Simulation summary

Calculations on a 2D sheet of ordered Sn0.5Ge0.5Bi2Te4 in P2/m, #10 (1 layer) with r²SCAN+rVV10 yield an ionization potential of 5.08 eV.

Calculations on the (100) surface of AgPd8Fe2 in C2/m, #12 (13.2 Å film) with HSE12 (remark: doubtful: it includes the strain energy of another functional's geometry) yield a surface energy of 1.64 J/m².

With MACE-MPA-0 (machine-learned potential), we obtain for CaSrPbBaTe4 in P2/m, #10 an energy of formation of -1.39 eV per atom.

Calculations on a neutral vacancy on the silicon sublattice (V_Si) (site 8 of 8) in GeSi11 in Fmm2, #42 (36-atom cell) with HSE06 yield a calculated gap between filled and empty levels of 0.000 eV.